[r2SCAN+rVV10] zincblende Sn0.5Ge0.5 (remark: only rough, in a semimetal): ratio of the second-largest to the largest principal plasma energy = 1
[r2SCAN, with independent particles] Ca2Ru3CuGe4 (P-4m2): film extinction coefficient at 193 nm = 1.78, optical constant n of the film at a wavelength of 193 nm = 1.78